DFT results

[r2SCAN meta-GGA] MnNi₄Pt [#38], element: H: mean binding energy of the H that fills it = -0.06 eV
[r2SCAN meta-GGA] LaRhN [#123], element: H: mean binding energy of the H that fills it = 0.41 eV
[r2SCAN meta-GGA] GdScBi [#139], element: H: mean binding energy of the H that fills it = 0.75 eV
[r2SCAN meta-GGA] Gd2MgGe2 [P4/mbm], element: H: mean binding energy of the H that fills it = 0.50 eV
[r2SCAN meta-GGA] LaCu₂Ag₃ [#191], element: H: mean binding energy of the H that fills it = 0.16 eV
[r2SCAN meta-GGA] CaZnIn [#189], element: H: mean binding energy of the H that fills it = 0.54 eV
[r2SCAN meta-GGA] LaRhP [#109], element: H: mean binding energy of the H that fills it = 0.34 eV
[r2SCAN meta-GGA] RaPd₂ [#227], element: H: mean binding energy of the H that fills it = 0.38 eV
[r2SCAN meta-GGA] Gd₂CdGe₂ [#127], element: H: mean binding energy of the H that fills it = 0.04 eV